Simulation summary

| compound | system | functional | remark | E_removal (neutral F to infinite separation, unrelaxed) [eV] |
|---|---|---|---|---|
| clean Al(110) + 26.7 F/nm² | recoil ejection of F from the surface, outermost surface F, 2-fold coordinated to Al, kicked straight out along the normal, lateral cell area 0.90 nm², 0 K | PBEsol on r2SCAN geometries | the same calculation in r2SCAN missed its lab check on differences between elements' cohesive energies | 8.02 |